First-principles data

[DFT (r2SCAN)] AlB8Hf2Ta (space group P6/mmm, no. 191): ΔH_f = -0.69 eV per atom
[DFT (r2SCAN)] ZrPd2Si2 (space group Cmc21): ΔH_f = -0.81 eV per atom
[r²SCAN+rVV10] Br6KLaTl2 (space group P21/c, no. 14): ΔH_f = -1.67 eV per atom
[DFT (r2SCAN)] CaO12Pd3Rh4 (space group Im-3, no. 204): ΔH_f = -1.04 eV per atom
[DFT (r2SCAN)] B4CrTi3 (space group Pmmm, no. 47): ΔH_f = -0.83 eV per atom
[DFT (r2SCAN)] CaPd3Si2 (space group C2/m, no. 12): ΔH_f = -0.79 eV per atom
[DFT (r2SCAN)] RhSc3 (space group Immm, no. 71): ΔH_f = -0.53 eV per atom
[DFT (r2SCAN)] Cu9GdMg2 (space group P63/mmc, no. 194): ΔH_f = -0.16 eV per atom
[DFT (r2SCAN)] Mn5Se8 (space group P-3m1, no. 164): ΔH_f = -0.73 eV per atom
[r²SCAN+rVV10] LaZnInTe3 (space group P21/m): ΔH_f = -0.93 eV per atom
[r²SCAN+U+rVV10] Cl8CrInSn2 (space group P-1, no. 2): ΔH_f = -1.18 eV per atom
[r²SCAN+rVV10] ZnAl2I8 (space group C2/m): ΔH_f = -0.69 eV per atom
[DFT (r2SCAN)] skutterudite cobalt triarsenide (space group Im-3, no. 204): ΔH_f = -0.28 eV per atom
[DFT (r2SCAN)] Ca2NNiPt (space group P4/mmm, no. 123): ΔH_f = -0.80 eV per atom
[DFT (r2SCAN)] Co3Se2Sn2 (space group R-3m, no. 166): ΔH_f = -0.11 eV per atom
[DFT (r2SCAN)] Sb7SiZr4 (space group Pm, no. 6): ΔH_f = -0.63 eV per atom